First-principles data

PBEsol predicts that NbB4 [Immm, no. 71] (on the lattice of CrB4) has a density of electronic states g(E) within roughly 0.2 eV on either side of the Fermi level of 0.239 states/eV per atom.
N12 predicts that HfTe2 [P63mc] (at 3 GPa) has a density of electronic states g(E) within roughly 0.2 eV on either side of the Fermi level of 0.326 states/eV per atom.